Calculated properties

1. NiRuSe4 (space group No. 14), at 300 K: r2SCAN meta-GGA 50% thermal conductivity accumulation frequency at 100 nm grain size 95 cm-1, 90% thermal conductivity accumulation frequency at 100 nm grain size 158 cm-1
2. Ba2Cu2ThSe5 (space group No. 12), at 300 K: r²SCAN+rVV10 50% thermal conductivity accumulation frequency at 100 nm grain size 41 cm-1, 90% thermal conductivity accumulation frequency at 100 nm grain size 78 cm-1
3. La3AlS6 (space group No. 36), at 600 K: r²SCAN+rVV10 50% thermal conductivity accumulation frequency at 100 nm grain size 42 cm-1, 90% thermal conductivity accumulation frequency at 100 nm grain size 115 cm-1
4. Li2ZrN2 (space group P-3m1), at 300 K: r2SCAN meta-GGA 50% thermal conductivity accumulation frequency at 100 nm grain size 155 cm-1, 90% thermal conductivity accumulation frequency at 100 nm grain size 389 cm-1
5. Ba2SeF2 (space group No. 139), at 600 K: r²SCAN+rVV10 50% thermal conductivity accumulation frequency at 100 nm grain size 66 cm-1, 90% thermal conductivity accumulation frequency at 100 nm grain size 237 cm-1
6. Ga(SO4)F (space group No. 15), at 300 K: r2SCAN meta-GGA 50% thermal conductivity accumulation frequency at 100 nm grain size 90 cm-1, 90% thermal conductivity accumulation frequency at 100 nm grain size 265 cm-1
7. ZrTiO4 (zirconium titanate) (space group No. 13), at 600 K: r2SCAN meta-GGA 50% thermal conductivity accumulation frequency at 100 nm grain size 126 cm-1, 90% thermal conductivity accumulation frequency at 100 nm grain size 441 cm-1
8. AlF3 (space group Cmcm), at 600 K: r2SCAN meta-GGA 50% thermal conductivity accumulation frequency at 100 nm grain size 192 cm-1, 90% thermal conductivity accumulation frequency at 100 nm grain size 492 cm-1
9. Sr2YMnS5 (space group No. 36), at 300 K: r2SCAN meta-GGA 50% thermal conductivity accumulation frequency at 100 nm grain size 54 cm-1, 90% thermal conductivity accumulation frequency at 100 nm grain size 141 cm-1
10. CsLuW2O8 (space group No. 13), at 300 K: r2SCAN meta-GGA 50% thermal conductivity accumulation frequency at 100 nm grain size 62 cm-1, 90% thermal conductivity accumulation frequency at 100 nm grain size 306 cm-1
11. NaInSi2O6 pyroxene, at 300 K: r2SCAN meta-GGA 50% thermal conductivity accumulation frequency at 100 nm grain size 109 cm-1, 90% thermal conductivity accumulation frequency at 100 nm grain size 412 cm-1
12. Sr3CuPtO6 (space group No. 15), at 600 K: r2SCAN meta-GGA 50% thermal conductivity accumulation frequency at 100 nm grain size 69 cm-1, 90% thermal conductivity accumulation frequency at 100 nm grain size 188 cm-1
13. Mn2Hf3S8 (space group C2/m), at 300 K: r2SCAN meta-GGA 50% thermal conductivity accumulation frequency at 100 nm grain size 45 cm-1, 90% thermal conductivity accumulation frequency at 100 nm grain size 135 cm-1
14. Sr2TeSe (space group No. 166), at 600 K: r²SCAN+rVV10 50% thermal conductivity accumulation frequency at 100 nm grain size 66 cm-1, 90% thermal conductivity accumulation frequency at 100 nm grain size 115 cm-1
15. YbB2O4 (space group No. 60), at 300 K: r2SCAN meta-GGA 50% thermal conductivity accumulation frequency at 100 nm grain size 396 cm-1, 90% thermal conductivity accumulation frequency at 100 nm grain size 832 cm-1
16. Cd2Sn2SbP3 (space group C2), at 300 K: r²SCAN+rVV10 50% thermal conductivity accumulation frequency at 100 nm grain size 47 cm-1, 90% thermal conductivity accumulation frequency at 100 nm grain size 109 cm-1